At the HSE06 ΔSCF on r2SCAN+rVV10 geometries level, a surface Ga atom (bonded to 5 O; 1.7 Å below the adsorbate-free surface's top heavy atom) beside reacted GaEt3 (split into C4H10Ga (on O) and C2H5 (on Ga)) on bare β-Ga$_2$O$_3$ (010) surface (0.73 nm⁻² coverage) (remark: its lab check passed, but had no case like this; the surface is metastable, as it has a lower form; its calibration, in a metal, may not carry over; other products may be lower) shows a Ga 2p3/2 binding energy (referenced to the vacuum level of the adsorbate-free surface, calibrated to one measured line) of 1123.63 eV.